Simulation summary

r2SCAN+rVV10 predicts that the band of the Ge-H stretch of GeH2 bonded to two Si (the higher in wavenumber of 2 such; one mode per cell) at the reacting site before the step Cl* + H* → HCl(g) (with one atom from each of two neighbouring top atoms that aren't dimerised (SiH-Cl and GeH-H); each site atom also has an outer H) on otherwise H-covered Si(001)-2×1 (2.4 nm² cell) (remark: not checked against measurements; this method's intensities are noisy on Si and Ge, and weak ones by twofold or more) has an absolute IR intensity A per cell (E-field perpendicular to the surface) of 5.9 km/mol.